With PBEsol, we obtain for lithium on the platinum site (Li_Pt) (next to 11 Pt and 1 Ti) in TiPt8 intermetallic (I4/mmm) (x_Li = 4.17%) an electronic density of states near the Fermi level (within about 0.4 eV) of 0.743 states/eV per atom.

Calculations on a neutral Co-on-Al antisite (site 1 of 5) in Mo2CoAl9 (P1) (36-atom cell) with PBEsol yield an electronic density of states near the Fermi level (within about 0.4 eV) of 0.567 states/eV per atom, a total spin magnetic moment of the cell of 0.009 μ_B and a maximum site-projected spin moment of 0.017 μ_B.

Calculations on a neutral tantalum-site vacancy (V_Ta) (site 2 of 2) in Hf3Ta4C7 (hafnium tantalum carbide) (C2/m) (simulation box of 42 atoms) with AM05 yield an electronic density of states near the Fermi level (within about 0.4 eV) of 0.214 states/eV per atom.

Calculations on Ta6MoC7 (tantalum molybdenum carbide) (C2/m) with r2SCAN+SOC yield an electronic density of states near the Fermi level (within about 0.4 eV) of 0.321 states/eV per atom.

With optPBE-vdW, we obtain for cadmium on the manganese site (Cd_Mn) in B2 MnPd (substitution level 1/16) an electronic density of states near the Fermi level (within about 0.4 eV) of 0.639 states/eV per atom, a spin polarisation near the Fermi level of -4.52 %, a total spin magnetic moment of the cell of 4.28 μ_B and a maximum site-projected spin moment of 3.787 μ_B.

Calculations on arsenic on the vanadium site (As_V) in A15 V3Ge (Pm-3n) (substitution level 1/24) with PBEsol yield an electronic density of states near the Fermi level (within about 0.4 eV) of 1.024 states/eV per atom.

With HSE06, we obtain for a neutral Cu vacancy (site 1 of 2) in Cu3SbTe4 (I-42m) (40-atom cell) an electronic density of states near the Fermi level (within about 0.4 eV) of 0.212 states/eV per atom.

With r2SCAN, we obtain for a neutral niobium-on-tungsten antisite defect (Nb_W) in NbWMn4 intermetallic (F-43m) (simulation box of 24 atoms) an electronic density of states near the Fermi level (within about 0.4 eV) of 0.967 states/eV per atom, a spin polarisation near the Fermi level of 36.16 %, a total spin magnetic moment of the cell of 25.07 μ_B and a maximum site-projected spin moment of 1.880 μ_B.